Simulation summary

r2SCAN predicts that the lithium nickel neptunium sulfide LiNiNpS3 (P21/m) has a sizes of spin moments (with spin-orbit coupling, Ni) of 1.04 μB and a sizes of spin moments (with spin-orbit coupling, Np) of 3.10 μB.
r2SCAN+rVV10 predicts that manganese bismuth selenide (Bi2MnSe4) (C2/m) has a sizes of spin moments (with spin-orbit coupling, Mn) of 4.34 μB.
r2SCAN+rVV10 gives gold(II) fluoride (AuF2) (Cmce) a sizes of spin moments (with spin-orbit coupling, Au) of 0.41 μB.
r2SCAN gives intermetallic UScTc2 (P4/mmm) a sizes of spin moments (with spin-orbit coupling, U) of 0.00 μB and a net spin moment (with spin-orbit coupling) of 0.00 μB per formula unit.